Computed values

Within B3LYP, B7GaN8 in No. 44 (P = 0.5 GPa) is found to have a calculated smallest valence-to-conduction band gap at the same k-point of 3.518 eV.
VAlN in P4/nmm was studied in BLYP (remark: doubtful: it includes the strain energy of another functional's geometry), where its formation energy from the elements equals -0.70 eV/atom.